Simulation summary

crystal; case; functional; remark; result
amorphous Ga-Zn oxide (Ga:Zn = 5:1); O atom (bonded to 3 Ga at 1.85 to 1.89 Å) (the 3rd highest in coupling of 3 such), defect-free, quenched sample 6; HSE06 on r2SCAN geometries; "such values missed their lab check; a learned potential made the glass"; ¹⁷O quadrupolar coupling constant C_Q 5.25 MHz
amorphous InGaO_x (In/Ga = 1/1); "O atom (bonded to 3 In; 2.64 Å from the defect) at an O vacancy holding one H (charge -1; as H on metal; the missing O was bonded to 4 In; nearest metals In at 2.0 Å, In at 2.1 Å, In at 2.3 Å, In at 2.4 Å and In at 3.8 Å)"; r²SCAN; "such values missed their lab check; a learned potential made the glass; it may ionize in a larger cell; metals trap two of the electrons, and in HSE06 such forms are almost never as stable as charge +1"; "¹⁷O quadrupolar coupling constant C_Q 3.00 MHz; EFG tensor asymmetry 0.82"
amorphous InZnO_x (In/Zn = 5/1); "O atom (bonded to 4 In; 3.46 Å from the defect) at an O vacancy holding two H (charge +2; as one H on metal and a hydroxyl; the missing O was bonded to 2 In and 1 Zn; nearest metals Zn at 1.8 Å, In at 2.2 Å, In at 2.5 Å, In at 3.4 Å and In at 3.4 Å)"; HSE06 on r2SCAN geometries; "such values missed their lab check; a learned potential made the glass"; ¹⁷O quadrupolar coupling constant C_Q -1.69 MHz
amorphous mixed oxide of indium, gallium and zinc in the atomic proportions 1:4:1; "O atom (bonded to 3 Ga; 3.43 Å from the defect) at an O vacancy (charge +2; the missing O was bonded to 2 Ga and 2 Zn; nearest metals Ga at 2.0 Å, Zn at 2.4 Å, Ga at 2.8 Å, Zn at 2.9 Å and Zn at 3.3 Å)"; HSE06 on r2SCAN geometries; "such values missed their lab check; a learned potential made the glass"; ¹⁷O quadrupolar coupling constant C_Q 5.86 MHz
amorphous GaZnO_x (Ga/Zn = 2/1); O atom (bonded to 3 Ga at 1.84 to 1.93 Å), melt-quench model no. 8, without defects; HSE06 on r2SCAN geometries; "such values missed their lab check; a learned potential made the glass"; ¹⁷O quadrupolar coupling constant C_Q 5.37 MHz
amorphous mixed oxide of indium, gallium and zinc in the atomic proportions 1:3:6; "O atom (neighbours Ga at 1.81 Å (which has 3 O), Ga at 1.88 Å (4 O), Zn at 1.98 Å (4 O); 2.61 Å from the defect) at an O vacancy holding two H (charge 0; as two H on metals; the missing O was bonded to 2 Ga and 1 Zn; nearest metals Ga at 1.8 Å, Ga at 1.9 Å, Zn at 2.5 Å, Ga at 2.6 Å and Zn at 3.2 Å)"; HSE06 on r2SCAN geometries; "such values missed their lab check; a learned potential made the glass"; "¹⁷O quadrupolar coupling constant C_Q 5.24 MHz; EFG tensor asymmetry 0.36"
amorphous GaZnO_x (Ga/Zn = 1/1); "O atom (bonded to 2 Ga and 2 Zn; 3.23 Å from the defect) at interstitial H (charge -1; as H on metal; nearest metals Zn at 1.6 Å, Zn at 2.2 Å, Zn at 2.4 Å, Zn at 2.8 Å and Ga at 2.8 Å)"; r²SCAN; "such values missed their lab check; a learned potential made the glass; usually not the lowest form at this charge; includes a lasting rearrangement of the glass"; "¹⁷O quadrupolar coupling constant C_Q -2.01 MHz; EFG tensor asymmetry 0.38"
amorphous mixed oxide of indium, gallium and zinc in the atomic proportions 3:2:1; "O atom (bonded to 1 In and 1 Ga; to 2 In and 1 Ga without the defect; 2.73 Å from the defect) at an O vacancy holding one H (charge +1; as H on metal; the missing O was bonded to 2 In and 2 Ga; nearest metals Ga at 1.8 Å, Ga at 2.1 Å, In at 2.5 Å, In at 2.6 Å and In at 3.6 Å)"; r²SCAN; "such values missed their lab check; a learned potential made the glass"; "¹⁷O quadrupolar coupling constant C_Q 6.13 MHz; EFG tensor asymmetry 0.70"
amorphous InGaO_x (In/Ga = 2/1); "O atom (bonded to 3 In; 2.71 Å from the defect) at an O vacancy (charge +2; the missing O was bonded to 3 In; nearest metals In at 2.2 Å, In at 2.3 Å, In at 2.5 Å, In at 3.4 Å and In at 3.4 Å)"; LAK on r2SCAN geometries; "such values missed their lab check; a learned potential made the glass"; ¹⁷O quadrupolar coupling constant C_Q 6.18 MHz
amorphous In-Ga oxide (In:Ga = 1:5); O atom (bonded to 2 In and 1 Ga at 1.88 to 2.09 Å), defect-free, quenched sample 3; r²SCAN; "such values missed their lab check; a learned potential made the glass"; "¹⁷O quadrupolar coupling constant C_Q 6.15 MHz; EFG tensor asymmetry 0.42"
amorphous In-Ga-Zn oxide (In:Ga:Zn = 2:3:1); "O atom (bonded to 2 In and 1 Ga; 2.67 Å from the defect) at an O vacancy holding one H (charge +1; as H on metal; the missing O was bonded to 2 Ga and 1 Zn; nearest metals Ga at 1.7 Å, Ga at 1.7 Å, Zn at 2.6 Å, Ga at 3.5 Å and Zn at 3.5 Å)"; HSE06 on r2SCAN geometries; "such values missed their lab check; a learned potential made the glass; includes a lasting rearrangement of the glass"; ¹⁷O quadrupolar coupling constant C_Q 2.68 MHz
amorphous In-Ga oxide (In:Ga = 1:2); "O atom (bonded to 2 In and 1 Ga; 3.02 Å from the defect) at an O vacancy (charge +2; the missing O was bonded to 2 In and 1 Ga; nearest metals In at 2.1 Å, Ga at 2.2 Å, In at 2.5 Å, In at 2.9 Å and In at 3.1 Å)"; r²SCAN; "such values missed their lab check; a learned potential made the glass; includes a lasting rearrangement of the glass"; "¹⁷O quadrupolar coupling constant C_Q 6.24 MHz; EFG tensor asymmetry 0.59"